Calculations on a surface O atom (bonded to H and Si, and to Hf of the adsorbate; donating an H bond to O; 1.1 Å below the adsorbate-free surface's top heavy atom) beside intact adsorbed Hf(NMe2)4 on non-crystalline Si2N2O with 1.7 NH2, 3.4 OH and 3.4 NH terminations per nm² (coverage 0.85 per nm²) with r2SCAN on r2SCAN+rVV10 geometries (remark: one small patch, and a learned potential made the glass; the surface is metastable, as it has a lower form) yield a net Bader charge of the oxygen atom in the ground state of -1.48 e and a Bader charge on O in the core-hole state, including the charge of the hole of -1.09 e.
Calculations on the N-N pair (interstitial N) in Rh in Fm-3m (108-site supercell, 4.01 Å apart, sharing 1 host neighbour, each N beside 6 Rh) with PBEsol on rescaled r2SCAN geometries (remark: not checked against measurements) yield a binding energy of the complex (positive if association is favoured) of -0.250 eV.
With r2SCAN molecular dynamics, we obtain for the recoil ejection of F from the surface of initially bare Al(100), then modified (added F: 3.1 per nm²) (kick along the outward normal to the F atom, which has 1 F-Al bond to the surface and is outermost, 1.27 nm² cell at 0 K, one trajectory after a recoil of 8.192 eV) an E_kin,⊥ of the F atom at 6.17 fs of 6.28 eV, an E_kin,⊥ of the F atom at 13.57 fs of 4.04 eV, an E_kin,⊥ of the F atom at 21.19 fs of 2.69 eV, an E_kin,⊥ of the F atom at 32.42 fs of 1.85 eV, an E_kin,⊥ of the F atom at 45.57 fs of 1.44 eV and an E_kin,⊥ of the F atom at 57.59 fs of 1.28 eV.
Calculations on an O atom (bonded to 2 In and 1 Ga; 3.06 Å from the defect) at an O vacancy with one H 3.6 Å away (charge -1; as H on metal; the missing O was bonded to 3 In; the metals nearest to the vacant site are Ga at 1.7 Å, In at 1.7 Å, In at 2.3 Å, In at 3.1 Å and In at 3.1 Å) in amorphous phase of In-Ga-Zn-O with 3:1:1 cation stoichiometry with r2SCAN meta-GGA (remark: not checked against measurements; a learned potential made the glass; it may ionize in a larger cell; metals trap two of the electrons, and in HSE06 such forms are almost never as stable as charge +1; without the cell's charged background, about 0.2 eV higher per unit of positive charge; with the core hole its sign may differ) yield an O 1s binding energy shift in the initial-state approximation, relative to the O mean in the pristine film of 0.31 eV and an initial-state chemical shift of the O 1s XPS binding energy from the same atom's defect-free value of -0.14 eV.
Calculations on an O atom (bonded to 3 In and 1 Ga; 3.23 Å from the defect) at interstitial H (charge +1; as a hydroxyl; nearest metals In at 2.5 Å, In at 2.6 Å, Ga at 2.6 Å, In at 3.0 Å and In at 3.3 Å) in amorphous In-Ga oxide (In:Ga = 2:1) with LAK on r2SCAN geometries (remark: such values missed their lab check; a learned potential made the glass) yield a C_Q (e²qQ/h) of ¹⁷O of 1.88 MHz.
With RPBE, we obtain for diffusion of the pair of substitutional Ge and a vacancy on Al sites along the Σ5 (310)[001] symmetric tilt grain boundary in CsCl-type IrAl (remark: not checked against measurements) a [001] migration barrier of 1.11 eV, a [1-30] migration barrier of 3.51 eV, a migration barrier along the easiest direction, referenced to bulk of -1.19 eV and a migration barrier in the easiest direction minus the bulk's, plus the segregation energy of -1.72 eV.
Calculations on Ru on Hf's site at the coherent twin boundary through the cations on (111) in Hf1 N1 in Fm-3m with r2SCAN meta-GGA (remark: not checked against measurements; the reference site may not be converged; a lower structure may be missing) yield an E_seg at the site nearest the fault plane, negative for binding of -0.068 eV and a Δγ per 1% of sites (dilute random solution estimate) of 17.2 mJ/m².
Calculations on polar o-HfO2 co-doped on the cation sublattice with La (3.12%) and P (3.12%) (stress-free, one quasi-random Hf30LaPO64 cell, single domain, axis 1 the long one and 3 along the polarization as counted from fluorite) with DFT-LDA (remark: not checked against measurements) yield a piezoelectric stress coefficient e33 of -1.31 C m⁻², a piezoelectric stress coefficient e31 of -1.34 C m⁻², a piezoelectric stress coefficient e32 of -1.23 C m⁻², a piezoelectric stress coefficient e15 of -0.07 C m⁻² and a piezoelectric stress coefficient e24 of 0.74 C m⁻².
Calculations on wurtzite-type GaN with magnesium substituted on 8.33% and zirconium on 8.33% of the cation sites ((0001) film at -2% biaxial strain, one quasi-random Ga40Mg4Zr4N48 cell, lowest unconstrained path found for polarization reversal in 48 formula units) with DFT-LDA (remark: not checked against measurements) yield a polarization reversal barrier of 112.2 meV per formula unit.
With HSE06 on r2SCAN geometries, we obtain for an In atom (bonded to 6 O; to 5 O without the defect; 3.69 Å from the defect) at an O vacancy holding two H (charge 0; as two H on metals; the missing O was bonded to 1 In and 2 Ga; nearest metals Ga at 2.0 Å, Ga at 2.2 Å, In at 2.3 Å, Ga at 2.8 Å and Ga at 3.5 Å) in amorphous indium gallium oxide with an atomic In:Ga ratio of 1:2 (remark: such values missed their lab check, which had only other elements; a learned potential made the glass) a ¹¹⁵In quadrupolar coupling constant C_Q of 301 MHz.
With harmonic transition-state theory on r2SCAN+rVV10//rev-vdW-DF2, we obtain for C2H6(ads) → C2H5(ads) + H(ads) on Al/Cu-terminated η2-CuAl(001) in the b < c < a axis setting (remark: the same calculation in rev-vdW-DF2 missed its lab check on barriers) a log₁₀ of the forward rate constant k_f (s⁻¹) at 200 °C of -1.9, a log₁₀ of the forward rate constant k_f (s⁻¹) at 300 °C of 0.4, a log₁₀ of the forward rate constant k_f (s⁻¹) at 400 °C of 2.0, a log10 of the site-normalized backward rate constant in s⁻¹ at unit coverages, 300 °C of 1.0 and a base-10 logarithm of the reactive sticking coefficient at 300 °C of -11.4.
Calculations on an ordered monolayer of the alkyne C6H10 (R-C≡CH → RCC* + ½ H2, R = butyl) on bare RuAl(110) (3.99 molecules per nm², 1 per cell) with optB88-vdW on rev-vdW-DF2 geometries (remark: not checked against measurements; r2SCAN+rVV10's magnetism here may be an artefact; noisy by about 0.05 eV) yield a substrate work function before coating of 4.92 eV.
Calculations on the gas-phase abstraction Ir(acac)(CO)2 + F → Ir(CH3C(O)CHC(CH2)O)(CO)2 + HF (acac: acetylacetonate) with collision theory for hard spheres 5 Å across (remark: not checked against measurements; no saddle was found, and the real rate may be far lower) yield a log10 of the upper-bound bimolecular rate constant in cm³/(molecule·s) at 100 °C (high-pressure limit) of -9.3, a log10 of the upper-bound bimolecular rate constant in cm³/(molecule·s) at 200 °C (high-pressure limit) of -9.2, a log10 of the upper-bound bimolecular rate constant in cm³/(molecule·s) at 300 °C (high-pressure limit) of -9.2 and a log10 of the upper-bound bimolecular rate constant in cm³/(molecule·s) at 400 °C (high-pressure limit) of -9.2.
With RPBE, we obtain for a vacant O site near the interface of SiO2 on 4H-SiC (0001) and (000-1) (1.2 Å into the amorphous SiO2 from interface 2, the C face, (000-1), of 4H-SiC against SiO2, total charge 0, reaction: among the atoms of Si-Si + H2, a step that breaks H-H and forms Si-H and Si-H) (remark: one path at one site in one model; not checked against measurements) a ΔE_rxn of -1.43 eV.
With RPBE on r2SCAN geometries, we obtain for vacancy-mediated Cr diffusion in Ir1 Si1 in Pnma (on Ir's site, paired with a vacancy of Ir, axes b < a < c) (remark: not checked against measurements; activation energies built on it missed their lab check) a migration barrier E_m (∥ [010]) of 2.82 eV, an E_m (3D), upper bound of 2.87 eV and a peak energy of the highest impurity–vacancy exchange step, measured from the most strongly bound impurity–vacancy pair of 2.87 eV.
Calculations on Ni_i in amorphous SnO2 (charge +2, Fermi level at mid-gap, mean over cells' lowest sites) with HSE06 on r2SCAN geometries (remark: not checked against measurements; a learned potential made the glass; charge or spin leaves the guest in some cells; an electronic state is unsure) yield a solution energy with a gas-phase Ni atom as reference of -7.51 eV.
Calculations on atomic H adsorbed on Al/Rh-terminated RhAl(110) precovered with 3.0 CH2CHCH2 per nm² (1.01 nm² cell) with r2SCAN+rVV10//rev-vdW-DF2 (remark: the same calculation in rev-vdW-DF2 missed its lab check on clean surfaces) yield a formation energy w.r.t. H2 gas of -0.66 eV and an adsorption energy difference from the bare surface (positive if weaker) of -0.06 eV.
With r2SCAN meta-GGA, we obtain for Fe on Si's site in TiSi2 in Cmcm (the lowest of the inequivalent sites) a Fe Bader charge of -0.11 e, a Fe magnetic moment of 2.61 μB, a relaxation volume of 1.2 Å³, a shortest Fe-Si interatomic distance of 2.45 Å and a shortest Fe-Ti interatomic distance of 2.60 Å.
Calculations on a substitutional vanadium atom in cubic diamond (C) (charge 0, spin 1/2, about D2d symmetry, nucleus: V with 12 C at 1.81 to 2.58 Å, part of the defect and with the most spin) with PBEsol on HSE06 geometries (remark: not checked against measurements; not a gapped ground state in this method) yield a vanadium-51 quadrupolar coupling C_Q of -3.40 MHz.
Calculations on vacancy-mediated Ni diffusion in Au in Fm-3m (on Au's site, paired with a vacancy of Au) with RPBE on r2SCAN geometries (remark: the same calculation in r2SCAN missed its lab check on differences between solutes) yield an intrinsic diffusion activation energy (equilibrium vacancies) of 1.02 eV and an activation energy of diffusion at a fixed vacancy concentration of 0.74 eV.
With HSE06 on r2SCAN geometries, we obtain for an O atom (bonded to 4 In; 2.95 Å from the defect) at interstitial H (charge -1; as H on metal; nearest metals In at 1.9 Å, In at 1.9 Å, In at 2.8 Å, Ga at 3.0 Å and Ga at 3.1 Å) in amorphous phase of In-Ga-Zn-O with 2:3:1 cation stoichiometry (remark: such values missed their lab check; a learned potential made the glass; usually not the lowest form at this charge; includes a lasting rearrangement of the glass) a C_Q (e²qQ/h) of ¹⁷O of 4.44 MHz.
With r2SCAN meta-GGA, we obtain for a Ga atom (with a share of the trapped electrons; neighbours O at 1.90, 1.93, 2.16 and 2.19 Å; nearest metal Zn at 2.78 Å; 1.78 Å from the defect) at an O vacancy with one H 2.4 Å away (charge -1; as H on metal; the missing O was bonded to 1 Ga and 3 Zn; the metals nearest to the vacant site are Zn at 1.6 Å, Ga at 1.8 Å, Zn at 2.0 Å, Zn at 2.5 Å and Zn at 3.5 Å) in amorphous gallium zinc oxide with an atomic Ga:Zn ratio of 1:2 (remark: a learned potential made the glass; metals trap two of the electrons, and in HSE06 such forms are almost never as stable as charge +1) an excess s-electron population in the atomic sphere over that of the same atom in the absence of the defect of 0.09.
Calculations on a wurtzite-type Zn0.67Mg0.33O(0001) capacitor with Ni-terminated NiAl(001) electrodes at zero bias (8 cation planes thick, ordered alloy with zigzag chains of the rarer cation, CsCl-type NiAl strained to fit the film, abrupt single-domain model) with r2SCAN+rVV10 (remark: not checked against measurements; a band edge is near the Fermi level in r2SCAN+rVV10, so carriers may spill into the film) yield an electric field in the film perpendicular to the interfaces (positive in the polarisation direction) of 2.5 MV/cm.
Calculations on beryllium-doped HfO2 in the polar Pca2_1 phase, Be on 3.12% of cation sites with compensating V_O on 1.56% of O sites ((001) film at +2% biaxial strain, one quasi-random Hf31BeO63 cell, uniform polarization reversal with the polar and spacer layers swapping roles) with HSE06 on r2SCAN+rVV10 geometries (remark: not checked against measurements; the path passes a structure below both polar states) yield a polarization reversal barrier of 25.4 meV per formula unit.